DFT (r2SCAN) predicts that CuAl3 (Pmm2, no. 25) (ISPIN = 1) has an energy of formation of 0.02 eV per atom.
DFT (PBEsol) gives Sr3Bi2Cu2O8 (Ccc2, no. 37) an energy of formation of -1.75 eV per atom.
DFT (r2SCAN) gives Re23OsAl24Si24 (Amm2, no. 38) an energy of formation of -0.52 eV per atom.
DFT (r2SCAN) gives Ca2MnN3 (C2/c) an energy of formation of -0.98 eV per atom.
In the lab, Al2TiO5 (Cmcm) shows a formation enthalpy of -2607.1 kJ/mol, or -3.3776 eV/atom (rhomb, 298 K). hybrid DFT (HSE06) gives pseudobrookite-type Al2TiO5 an energy of formation of -3.16 eV per atom.
DFT (r2SCAN) predicts that CeIr3B (Pm-3m, no. 221) has an energy of formation of -0.60 eV per atom.
DFT (r2SCAN) predicts that Ti4NbN5 (R-3m) has an energy of formation of -1.83 eV per atom.
DFT (r2SCAN) gives Ba2MoO5 (Pnma, no. 62) an energy of formation of -2.82 eV per atom.
DFT (r2SCAN) gives CsInH4 (Pnma) an energy of formation of -0.15 eV per atom.
r2SCAN+D4 gives BiCu2SbS4 (Pmc21) an energy of formation of -0.35 eV per atom.
r2SCAN+U predicts that BaPb2F6 (P-3m1, no. 164) has an energy of formation of -3.11 eV per atom.
DFT (r2SCAN) predicts that PbLu2S4 (Pnma, no. 62) has an energy of formation of -1.81 eV per atom.